First-principles data

Within DFT (r2SCAN), the hydrogen–vacancy complex (H(i)–Vac(Cu)) in AlCu in C2/m (V_Cu on Wyckoff 4i with nearest neighbor Al at 2.38 Å, β = 125°) is found to have an Ω_rel (supercell size: 240 sites) of -4.3 Å^3, a separation between the defect atom and its nearest Al neighbour of 1.88 Å, a distance from the H defect atom to the center of the vacant site of 1.52 Å and a Bader charge on the H point-defect atom of -1.02 e.

Within DFT (r2SCAN), the zinc–vacancy complex (ZnGa–VAs) in CuAu-I ordered In0.5Ga0.5As (atomically ordered alloy, global-minimum geometry for each charge state q) (remark: not checked against measurements) is found to have a V_rel (q = 0) of -12.5 Å^3, a slope of the defect formation energy versus biaxial strain in the (001) plane (tensile positive) for charge state 0 of 80 meV/%, a min. dE_f/dε over orientations (uniaxial stress ∥ [100], tetragonal cell, tensile ε > 0, q = 0) of -26 meV/% and a formation energy change per unit tensile strain under uniaxial stress along [100] (tetragonal axes), highest value over orientations, q = 0 of 104 meV/%.

The carbon–hafnium complex (CO–HfGa) in β-Ga2O3 (energetically preferred configuration in each charge state) was studied in hybrid DFT (HSE06) (remark: the pair may not be bound; not checked against measurements), where its charge-state +1 relaxation volume, Fermi level pinned to the valence band edge equals 11.8 Å^3, its relaxation volume for q = +1, EF at the CBM equals 19.2 Å^3, its dΔE_f/dε for (001) in-plane biaxial strain (positive in tension), q = +1, εF = 0 at the VBM equals -364 meV/% and its strain derivative of the defect formation energy under uniaxial tension along [100], charge state +1, Fermi level at the VBM equals -137 meV/%.

Within DD-r2SCAN, niobium replacing indium (NbIn) in InP (energetically preferred configuration in each charge state) is found to have a charge-state +2 relaxation volume, Fermi level pinned to the valence band edge of 0.9 Å^3, a relaxation volume for q = +2, EF at the CBM of 29.0 Å^3, a dΔE_f/dε for (001) in-plane biaxial strain (positive in tension), q = +2, εF = 0 at the VBM of -4 meV/% and a strain derivative of the defect formation energy under uniaxial tension along [110], charge state +2, Fermi level at the VBM of -2 meV/%.

Within DFT (r2SCAN), the lithium–magnesium complex (LiGa–MgGa) in GaN (energetically preferred configuration in each charge state) (remark: the pair may not be bound; not checked against measurements) is found to have a charge-state -3 relaxation volume, Fermi level pinned to the valence band edge of 5.4 Å^3, a relaxation volume for q = -3, EF at the CBM of -11.7 Å^3, a dΔE_f/dε for (001) in-plane biaxial strain (positive in tension), q = -3, εF = 0 at the VBM of -51 meV/%, a dE_f/dε for uniaxial stress ∥ [100] (ε > 0 in tension, q = -3, EF = E_VBM, min. over orientations) of -19 meV/% and an upper limit over orientations of the formation energy vs. tensile strain slope, uniaxial stress along [100], charge -3, Fermi energy at the valence band edge of -14 meV/%.

Within hybrid DFT (HSE06), Hg on Ga's site in zinc-blende GaP in F-43m (in its lowest form at each charge) (remark: not checked against measurements) is found to have a charge-state -1 relaxation volume, Fermi level pinned to the valence band edge of 8.2 Å^3, a relaxation volume for q = -1, EF at the CBM of 11.4 Å^3, a dΔE_f/dε for (001) in-plane biaxial strain (positive in tension), q = -1, εF = 0 at the VBM of -51 meV/% and a strain derivative of the defect formation energy under uniaxial tension along [110], charge state -1, Fermi level at the VBM of -25 meV/%.

Within DFT (r2SCAN), Si on C's site next to interstitial H in 4H-SiC in P63mc (in its lowest form at each charge) (remark: not checked against measurements) is found to have a charge-state -1 relaxation volume, Fermi level pinned to the valence band edge of 18.5 Å^3, a relaxation volume for q = -1, EF at the CBM of 18.1 Å^3, a dΔE_f/dε for (001) in-plane biaxial strain (positive in tension), q = -1, εF = 0 at the VBM of -419 meV/%, a dE_f/dε for uniaxial stress ∥ [100] (ε > 0 in tension, q = -1, EF = E_VBM, min. over orientations) of -171 meV/% and an upper limit over orientations of the formation energy vs. tensile strain slope, uniaxial stress along [100], charge -1, Fermi energy at the valence band edge of -166 meV/%.

Within DD-r2SCAN, the lanthanum–titanium complex (LaHf–TiHf) in ordered Hf0.5Zr0.5O2 in Pc (atomically ordered alloy, global-minimum geometry for each charge state q) (remark: not checked against measurements) is found to have a charge-state -1 relaxation volume, Fermi level pinned to the valence band edge of 11.4 Å^3, a relaxation volume for q = -1, EF at the CBM of 9.3 Å^3, a dΔE_f/dε for (001) in-plane biaxial strain (positive in tension), q = -1, εF = 0 at the VBM of -213 meV/% and a strain derivative of the defect formation energy under uniaxial tension along [100], charge state -1, Fermi level at the VBM of -60 meV/%.